First-principles data

r²SCAN+D3(BJ) run on hexagonal AgLaAs (space group #194) finished: ΔE_f = -0.94 eV atom⁻¹
PET-OMat-S (machine-learned potential) run on tetragonal ZnPdZrHf (space group #99) finished: ΔE_f = -0.42 eV atom⁻¹
r2SCAN meta-GGA run on rhombohedral BiLaRa2O6 (space group #148) finished: ΔE_f = -2.55 eV atom⁻¹
DFT (PBEsol) run on ScRhZn3Cd (space group R3m) finished: ΔE_f = -0.36 eV atom⁻¹
DFT-LDA run on Pt5Au4 (space group I4/mmm) (remark: doubtful: it includes the strain energy of another functional's geometry) finished: ΔE_f = 0.07 eV atom⁻¹
r²SCAN+rVV10 run on Cd5SeTe4 (space group I-4) finished: ΔE_f = -0.55 eV atom⁻¹
r2SCAN meta-GGA run on CsH2PO3S (space group Cm) finished: ΔE_f = -1.67 eV atom⁻¹
DFT (PBEsol) run on Ga4Al2N4SbP (space group Cm) finished: ΔE_f = -0.35 eV atom⁻¹
BLYP run on tetragonal SnMoHf (space group #139) finished: ΔE_f = -0.07 eV atom⁻¹
rSCAN run on TiSi3C4 (space group P3m1) finished: ΔE_f = -0.27 eV atom⁻¹
r²SCAN+rVV10 run on CsRb3Ni2O4 (space group Amm2) finished: ΔE_f = -1.32 eV atom⁻¹
rev-vdW-DF2 run on orthorhombic Ni3Cu3Pt2 (space group #69) finished: ΔE_f = -0.06 eV atom⁻¹